## Nd3BeCrS7 (P63)
r2SCAN results
occupation n_5d per Nd atom: 1.8
occupation n_3d per Cr atom: 4.7
occupied Cr 3d band centre relative to the VBM: -2.35 eV
occupation n_3p per S atom: 4.7
occupied S 3p band centre relative to the VBM: -2.24 eV

## ZrV2Al4 (I4/mmm)
r2SCAN results
occupation n_4d per Zr atom: 3.2
band center ε_4d − EF of occupied Zr states: -1.85 eV
occupation n_3d per V atom: 4.0
band center ε_3d − EF of occupied V states: -1.62 eV
occupation n_3p per Al atom: 2.3
band center ε_3p − EF of occupied Al states: -3.19 eV

## Tm5Co4Ge10 (P4/mbm)
r2SCAN results
occupation n_4p per Ge atom: 2.8
band center ε_4p − EF of occupied Ge states: -3.33 eV

## CrMn6Ge6 (P6/mmm)
r2SCAN results
occupation n_3d per Cr atom: 4.9
band center ε_3d − EF of occupied Cr states: -2.13 eV
occupation n_3d per Mn atom: 5.9
band center ε_3d − EF of occupied Mn states: -2.34 eV
occupation n_4s per Ge atom: 1.5
band center ε_4s − EF of occupied Ge states: -9.16 eV

## C6H10Cl2N2 (P-1)
r2SCAN+rVV10 results
occupation n_3p per Cl atom: 5.7
occupied Cl 3p band centre relative to the VBM: -0.47 eV

## RbCrSnO4 (Pm)
r2SCAN+U results
occupation n_4p per Rb atom: 6.0
occupied Rb 4p band centre relative to the VBM: -10.04 eV
occupation n_3d per Cr atom: 4.1
occupied Cr 3d band centre relative to the VBM: -1.76 eV
occupation n_5s per Sn atom: 0.7
occupied Sn 5s band centre relative to the VBM: -6.50 eV

## wurtzite-stannite Cu2HgGeS4 (Pmn21)
r2SCAN results
occupation n_3d per Cu atom: 9.7
occupied Cu 3d band centre relative to the VBM: -1.88 eV
occupation n_5d per Hg atom: 10
occupied Hg 5d band centre relative to the VBM: -7.37 eV
occupation n_4s per Ge atom: 1.2
occupied Ge 4s band centre relative to the VBM: -10.96 eV

## Ca2TaIr3 (P63/mmc)
r2SCAN results
occupation n_5d per Ta atom: 4.0
band center ε_5d − EF of occupied Ta states: -2.88 eV
occupation n_5d per Ir atom: 8.2
band center ε_5d − EF of occupied Ir states: -2.74 eV

## Ir3Au2In8 (Cmmm)
r2SCAN results
occupation n_5d per Ir atom: 8.2
band center ε_5d − EF of occupied Ir states: -2.52 eV
occupation n_5d per Au atom: 9.5
band center ε_5d − EF of occupied Au states: -5.44 eV
occupation n_5s per In atom: 1.1
band center ε_5s − EF of occupied In states: -6.24 eV

## CoAuS2 (R-3m)
r2SCAN results
occupation n_5d per Au atom: 9.5
occupied Au 5d band centre relative to the VBM: -3.57 eV
occupation n_3d per Co atom: 7.7
occupied Co 3d band centre relative to the VBM: -2.01 eV
occupation n_3p per S atom: 4.5
occupied S 3p band centre relative to the VBM: -4.23 eV

## Rh4Zn2SnSi (P4/mmm)
r2SCAN results
occupation n_4d per Rh atom: 8.6
band center ε_4d − EF of occupied Rh states: -2.87 eV
occupation n_3d per Zn atom: 10
band center ε_3d − EF of occupied Zn states: -7.67 eV
occupation n_5s per Sn atom: 1.3
band center ε_5s − EF of occupied Sn states: -8.92 eV

## CsAu2SbSe4 (I222)
r2SCAN+rVV10 results
occupation n_5p per Cs atom: 6.0
occupied Cs 5p band centre relative to the VBM: -7.75 eV
occupation n_5d per Au atom: 9.6
occupied Au 5d band centre relative to the VBM: -2.91 eV
occupation n_5s per Sb atom: 1.5
occupied Sb 5s band centre relative to the VBM: -10.42 eV